DFT results

| Formula | Case | Method | Remark | Result |
|---|---|---|---|---|
| Al(C2H5)Cl2* on Al-terminated θ-CuAl2(001) | - | rev-vdW-DF2 | - | shortest bond from adsorbate Al to surface Al 2.61 Å; nearest-neighbour Cl_ads–Al_surf distance 2.42 Å; d_Al–C of the adsorbed species 1.97 Å; C-C bond length of the adsorbed species 1.54 Å; largest Al-Cl bond length inside the adsorbate 2.30 Å |
| Al(N(CH3)2)2I on Al-terminated γ-TiAl(110) | - | rev-vdW-DF2 | - | shortest bond from adsorbate Al to surface Al 2.77 Å; nearest-neighbour Al_ads–Ti_surf distance 2.84 Å; nearest-neighbour N_ads–Al_surf distance 2.02 Å; d_Al–N of the adsorbed species 2.02 Å; d_C–N of the adsorbed species 1.48 Å; d_Al–I of the adsorbed species 2.65 Å |
| dimethylaluminum chloride on clean RuAl(110) | associative (non-dissociative) adsorption at 1.00 nm⁻² | r2SCAN+rVV10 | at best metastable, as a reacted form is lower in r2SCAN+rVV10 | shortest adsorbate Al–surface Al bond length 2.70 Å; shortest interfacial Al-Ru bond, adsorbate Al to substrate Ru 2.50 Å; shortest interfacial Cl-Ru bond, adsorbate Cl to substrate Ru 2.56 Å; shortest interfacial C-Ru bond, adsorbate C to substrate Ru 2.35 Å; largest change in Al-C bond length on adsorption 0.164 Å; largest change in Al-Cl bond length on adsorption 0.124 Å |
| AlH3(N(CH3)3) adsorbed on Al/Sc-terminated Al3Sc(111) precovered with 6.9 Cl per nm² | 1.16 nm² surface supercell | rev-vdW-DF2 | an adsorbed state may be short-lived; it may split as it lands | shortest bond from adsorbate Al to surface Al 2.74 Å; nearest-neighbour Al_ads–Sc_surf distance 3.00 Å; nearest-neighbour H_ads–Al_surf distance 1.79 Å; nearest-neighbour H_ads–Sc_surf distance 1.94 Å; d_Al–N of the adsorbed species 2.07 Å; d_C–N of the adsorbed species 1.49 Å |
| AlHCl2(ads) on Al3Ta(110) with Al termination | - | rev-vdW-DF2 | - | shortest bond from adsorbate Al to surface Al 2.62 Å; nearest-neighbour Al_ads–Ta_surf distance 2.68 Å; nearest-neighbour Cl_ads–Al_surf distance 2.63 Å; nearest-neighbour H_ads–Al_surf distance 1.76 Å; largest Al-Cl bond length inside the adsorbate 2.25 Å; d_Al–H of the adsorbed species 1.77 Å |
| Al(N(CH3)2)3F adsorbed on the Al-terminated Al3Ti(110) surface | - | rev-vdW-DF2 | - | shortest bond from adsorbate Al to surface Al 3.09 Å; nearest-neighbour N_ads–Al_surf distance 2.04 Å; largest Al-N bond length inside the adsorbate 2.02 Å; largest C-N bond length inside the adsorbate 1.50 Å; d_Al–F of the adsorbed species 1.70 Å |